Calculated properties

hexagonal InTaSe<sub>4</sub> in P-6m2, no. 187 | r2SCAN+rVV10 | density of states within about 0.2 eV of the Fermi level: 0.771 states/eV per atom
La7Pt3 in P63mc | MACE-MPA-0 (machine-learned potential) | volume: 31.1 Å³/atom
Cs2MoZnF6 in Fm-3m | hybrid DFT (HSE06) | net moment: 0.20 μB/atom
trigonal ScGe<sub>2</sub>SbTe<sub>5</sub> in P3m1, no. 156, -1% biaxial strain in the (0001) plane | rev-vdW-DF2 | energy relative to the unstrained cell: 1.597 meV/atom | mean in-plane stress, positive in tension: -0.885 GPa
trigonal Cd<sub>6</sub>SSe<sub>4</sub>Te in P3m1, no. 156 | DFT (PBE) | lowest optical phonon at the zone centre (negative if imaginary): 19.07 cm⁻¹
orthorhombic PtCo<sub>2</sub>GaAl<sub>2</sub> in Cmmm, no. 65 | PET-OMat-S (machine-learned potential) (remark: without LO-TO splitting) | top optical phonon: 366 cm-1
trigonal Ge<sub>2</sub>Si<sub>3</sub>C<sub>5</sub> in P3m1, no. 156, -1.5% biaxial strain in the (0001) plane | GFN1-xTB (tight binding) | volume: 11.4 Å³/atom
HfTiO4 in Pmn21 | TPSS | calculated smallest direct gap: 3.575 eV
trigonal BeZn<sub>3</sub>Te<sub>4</sub> in P3m1, no. 156, +5.4% shear strain between [1-100] and [0001] | WC | calculated smallest direct gap: 1.478 eV
tungsten(IV) telluride, isolated sheet, +0.8% uniaxial strain in its plane, at right angles to a shortest lattice vector | Stillinger-Weber (force field) | energy relative to the unstrained cell: 0.612 meV/atom | uniaxial stress, positive in tension: 0.663 N/m
PbZnSe2 in P-6m2 | rev-vdW-DF2 | calculated band gap: 0.17 eV
tetragonal Sr<sub>2</sub>TiNbO<sub>6</sub> in P4/mmm, no. 123, +1.2% biaxial strain in the (110) plane | DFT (PBEsol) | strain normal to the (110) plane: -0.622 %
monoclinic In<sub>2</sub>Al<sub>5</sub> in C2/m, no. 12, +1% biaxial strain in the (100) plane | PET-OMAD-S (machine-learned potential) | energy relative to the unstrained cell: 0.786 meV/atom | mean in-plane stress, positive in tension: 0.632 GPa
monoclinic ZrPt<sub>7</sub>Si<sub>8</sub> in Pm, no. 6 | MACE-MPA-0 (machine-learned potential) | volume: 15.7 Å³/atom
H4NiO2BrCl in Cm | MS2 (remark: doubtful) | hole mass (harmonic mean over directions): 1.230 m_e
rock-salt CaS in Fm-3m, +6.75% shear strain between [110] and [001] | DFT (PBE) | calculated smallest direct gap: 3.012 eV; vs measured: unstrained CaS (Fm-3m): smallest direct gap = 5.3 eV